First-principles data

Calculations on urea phase IV (CH4N2O) (at 0.5 GPa) with HSE06+D3 (remark: doubtful: it relaxed to a cell whose proportions differ from the given one's by over 8%) yield a computed lowest direct bandgap of 7.211 eV and a m_h* (harmonic average over directions) of 2.933 m0.

With DFT-LDA, we obtain for CBr4 (space group I-42m) (at 3 GPa) a computed lowest direct bandgap of 2.564 eV.

With HSE06 hybrid DFT, we obtain for SbGaO2Se (space group P4mm) (+1.5% biaxial strain in the (001) plane, other dimensions held) a computed lowest direct bandgap of 2.352 eV, a median photon energy of the optical transitions of 5.513 eV, a strain energy of 6.309 meV/atom and an average in-plane stress (tensile positive) of 4.147 GPa.

Calculations on ZnTiCl6 (space group R-3) with HSE06 hybrid DFT yield a computed lowest direct bandgap of 3.167 eV.